Calculated properties

When the reaction Si-N + H2 → Si-H + H-N of one molecule with one Si-N bond in amorphous Si4O5N2 (at one 1.74 Å bond picked as typical, with the attacked Si bonded to 2 O and 2 N, and the leaving N to 3 Si at angles of 115° and 126° to the bond, in the product) is calculated with r²SCAN+rVV10 (remark: a learned potential made the glass), the Bader charge on Si at the site of attack is 3.10 e, the partial charge (Bader) on the leaving N is -1.99 e, the net Bader charge on the reacting molecule's attacking H is -0.68 e and the Bader charge of the transferred hydrogen is 0.46 e.
When the reaction Si-O + HBr → Si-Br + H-O of one molecule with one Si-O bond in a-SiO2 (normal density, bond-switching model) (at one 1.63 Å bond picked for a low product, with the attacked Si bonded to 4 O, and the leaving O to 2 Si at an angle of 133° to the bond, in the product) is calculated with r²SCAN+rVV10 (remark: the glass is a bond-switching model), the Bader charge on Si at the site of attack is 3.14 e, the partial charge (Bader) on the leaving O is -1.46 e, the Bader charge on the Br atom of the molecule is -0.68 e and the Bader charge of the transferred hydrogen is 0.65 e.
We ran r²SCAN+rVV10 on the reaction Si-Si + HCl → Si-Cl + H-Si of one molecule with one Si-Si bond in hydrogenated amorphous silicon, with 10% H (modelled as H12Si108) (at one 2.37 Å bond picked as typical, with the attacked Si bonded to 4 Si, and the leaving Si to 4 Si at angles of 90°, 96° and 116° to the bond, before the molecule comes) (remark: a learned potential made the glass) and found that its Bader charge on Si at the site of attack is 0.00 e and its partial charge (Bader) on the leaving Si is 0.03 e.
When the reaction Si-O + HCl → Si-Cl + H-O of one molecule with one Si-O bond in borophosphosilicate glass (Si28B6P4O75, B:P:Si = 3:2:14) (at one 1.62 Å bond picked for a low transition state, with the attacked Si bonded to 4 O, and the leaving O to 2 Si at an angle of 137° to the bond, at the transition state) is calculated with r²SCAN+rVV10 (remark: the glass is a bond-switching model; a higher saddle may lie on the way), the Bader charge on Si at the site of attack is 3.21 e, the partial charge (Bader) on the leaving O is -1.54 e, the Bader charge on the Cl atom of the molecule is -0.72 e and the Bader charge of the transferred hydrogen is 0.66 e.
We ran r²SCAN+rVV10 on the reaction Si-N + H2 → Si-H + H-N of one molecule with one Si-N bond in Hf2Si2O5N2 in non-crystalline form (at one 1.71 Å bond picked for a low transition state, with the attacked Si bonded to 2 O and 2 N, and the leaving N to 1 Si and 3 Hf at angles of 84°, 123° and 134° to the bond, in the product) (remark: a learned potential made the glass; other bonds change too; the attacked bond doesn't fully break) and found that its Bader charge on Si at the site of attack is 3.13 e, its partial charge (Bader) on the leaving N is -1.73 e, its net Bader charge on the reacting molecule's attacking H is -0.69 e and its Bader charge of the transferred hydrogen is 0.40 e.
When the reaction Si-N + HCl → Si-Cl + H-N of one molecule with one Si-N bond in silicon-rich hydrogenated amorphous silicon nitride (SiN:H) with 13% H (modelled as Si52N56H16) (at one 1.71 Å bond picked as typical, with the attacked Si bonded to 4 N, and the leaving N to 3 Si at angles of 105° and 117° to the bond, in the product) is calculated with r²SCAN+rVV10 (remark: the glass is a bond-switching model; the attacked bond doesn't fully break), the Bader charge on Si at the site of attack is 3.05 e, the partial charge (Bader) on the leaving N is -2.02 e, the Bader charge on the Cl atom of the molecule is -0.75 e and the Bader charge of the transferred hydrogen is 0.46 e.
When the reaction Si-CH3 + HBr → Si-Br + CH4 of one molecule with one Si-CH3 bond in organosilicate glass (SiCOH) with one methyl group to three Si (modelled as Si30C10O55H30) (at one 1.84 Å bond picked for a low product, with the attacked Si bonded to 3 O and 1 C, and the leaving C to 3 H and 1 Si at angles of 111°, 111° and 111° to the bond, at the transition state) is calculated with r²SCAN+rVV10 (remark: the glass is a bond-switching model), the Bader charge on Si at the site of attack is 3.16 e, the partial charge (Bader) on the leaving C is -0.29 e, the Bader charge on the Br atom of the molecule is -0.68 e and the Bader charge of the transferred hydrogen is -0.07 e.
We ran r²SCAN+rVV10 on the reaction Si-H + H2 → Si-H + H2 of one molecule with one Si-H bond in amorphous Si46N32C26H28 (SiCN:H, [H] = 21 at.%) (at one 1.46 Å bond picked for a low product, with the attacked Si bonded to 1 H, 2 N and 1 C, and the leaving H to 1 Si, with the molecule beside it, before it reacts) (remark: the glass is a bond-switching model) and found that its Bader charge on Si at the site of attack is 2.92 e, its partial charge (Bader) on the leaving H is -0.67 e, its net Bader charge on the reacting molecule's attacking H is 0.00 e and its Bader charge of the transferred hydrogen is -0.01 e.
When the reaction Si-O + H2 → Si-H + H-O of one molecule with one Si-O bond in amorphous SiO_x (x = 1.5) in a supercell of composition Si44O66 (at one 1.63 Å bond picked as typical, with the attacked Si bonded to 3 O and 1 Si, and the leaving O to 2 Si at an angle of 146° to the bond, at the transition state) is calculated with r²SCAN+rVV10 (remark: the glass is a bond-switching model), the Bader charge on Si at the site of attack is 2.55 e, the partial charge (Bader) on the leaving O is -1.55 e, the net Bader charge on the reacting molecule's attacking H is -0.61 e and the Bader charge of the transferred hydrogen is 0.60 e.
We ran r²SCAN+rVV10 on the reaction Si-CH3 + CH3OH → Si-OCH3 + CH4 of one molecule with one Si-CH3 bond in hydrogenated amorphous silicon-carbon alloy (a-SiC:H) with 42 at.% H (model composition Si40C44H60) (at one 1.86 Å bond picked as typical, with the attacked Si bonded to 4 C, and the leaving C to 3 H and 1 Si at angles of 107°, 113° and 114° to the bond, with the molecule beside it, before it reacts) (remark: the glass is a bond-switching model) and found that its Bader charge on Si at the site of attack is 2.74 e, its partial charge (Bader) on the leaving C is -0.73 e, its Bader charge on the O atom of the molecule is -1.16 e and its Bader charge of the transferred hydrogen is 0.59 e.
When the reaction Si-O + NH3 → Si-NH2 + H-O of one molecule with one Si-O bond in borosilicate glass with an atomic ratio B:Si = 4:15 (modeled as Si30B8O72) (at one 1.61 Å bond picked as typical, with the attacked Si bonded to 4 O, and the leaving O to 2 Si at an angle of 144° to the bond, at the transition state) is calculated with r²SCAN+rVV10 (remark: the glass is a bond-switching model), the Bader charge on Si at the site of attack is 3.24 e, the partial charge (Bader) on the leaving O is -1.51 e, the Bader charge on the N atom of the molecule is -1.52 e and the Bader charge of the transferred hydrogen is 0.57 e.
When the reaction Si-O + HBr → Si-Br + H-O of one molecule with one Si-O bond in Si36O75H6 model of amorphous SiO2 with a 1:6 OH-to-Si ratio (at one 1.61 Å bond picked as typical, with the attacked Si bonded to 4 O, and the leaving O to 2 Si at an angle of 170° to the bond, in the product) is calculated with r²SCAN+rVV10 (remark: the glass is a bond-switching model; the attacked bond doesn't fully break), the Bader charge on Si at the site of attack is 3.15 e, the partial charge (Bader) on the leaving O is -1.52 e, the Bader charge on the Br atom of the molecule is -0.66 e and the Bader charge of the transferred hydrogen is 0.66 e.
When the reaction Si-O + NH3 → Si-NH2 + H-O of one molecule with one Si-O bond in amorphous Zn2SiO4 (at one 1.63 Å bond picked as typical, with the attacked Si bonded to 4 O, and the leaving O to 1 Si and 2 Zn at angles of 124° and 129° to the bond, in the product) is calculated with r²SCAN+rVV10 (remark: a learned potential made the glass; other bonds change too; the attacked bond doesn't fully break), the Bader charge on Si at the site of attack is 3.21 e, the partial charge (Bader) on the leaving O is -1.38 e, the Bader charge on the N atom of the molecule is -1.49 e and the Bader charge of the transferred hydrogen is 0.64 e.
We ran r²SCAN+rVV10 on the reaction Si-CH3 + HBr → Si-Br + CH4 of one molecule with one Si-CH3 bond in porous organosilicate glass (SiCOH) with two methyl groups to three Si (modelled as Si27C18O45H54) (at one 1.84 Å bond picked for a low transition state, with the attacked Si bonded to 3 O and 1 C, and the leaving C to 3 H and 1 Si at angles of 111°, 111° and 111° to the bond, with the molecule beside it, before it reacts) (remark: the glass is a bond-switching model) and found that its Bader charge on Si at the site of attack is 3.15 e, its partial charge (Bader) on the leaving C is -0.78 e, its Bader charge on the Br atom of the molecule is -0.24 e and its Bader charge of the transferred hydrogen is 0.22 e.
When the reaction Si-O + HBr → Si-Br + H-O of one molecule with one Si-O bond in amorphous SiOCN with 11% H (modelled as Si40O40N18C10H14) (at one 1.63 Å bond picked for a low transition state, with the attacked Si bonded to 4 O, and the leaving O to 2 Si at an angle of 144° to the bond, with the molecule beside it, before it reacts) is calculated with r²SCAN+rVV10 (remark: the glass is a bond-switching model), the Bader charge on Si at the site of attack is 3.26 e, the partial charge (Bader) on the leaving O is -1.63 e, the Bader charge on the Br atom of the molecule is -0.18 e and the Bader charge of the transferred hydrogen is 0.19 e.
We ran r²SCAN+rVV10 on the reaction Si-N + H2S → Si-SH + H-N of one molecule with one Si-N bond in Si2N2O in non-crystalline form (at one 1.75 Å bond picked as typical, with the attacked Si bonded to 1 O and 3 N, and the leaving N to 3 Si at angles of 87° and 134° to the bond, at the transition state) (remark: a learned potential made the glass; the attacked bond doesn't fully break) and found that its Bader charge on Si at the site of attack is 3.09 e, its partial charge (Bader) on the leaving N is -2.09 e, its Bader charge on the S atom of the molecule is -0.40 e and its Bader charge of the transferred hydrogen is 0.31 e.
We ran r²SCAN+rVV10 on the reaction Si-O + H2S → Si-SH + H-O of one molecule with one Si-O bond in CH2-bridged OSG (SiCOH) with CH2 at 25% of the bridging sites (modeled as Si32C16O48H32) (at one 1.62 Å bond picked as typical, with the attacked Si bonded to 4 O, and the leaving O to 2 Si at an angle of 136° to the bond, at the transition state) (remark: the glass is a bond-switching model; leaves out any barrier to the bond's final parting) and found that its Bader charge on Si at the site of attack is 3.18 e, its partial charge (Bader) on the leaving O is -1.53 e, its Bader charge on the S atom of the molecule is -0.53 e and its Bader charge of the transferred hydrogen is 0.63 e.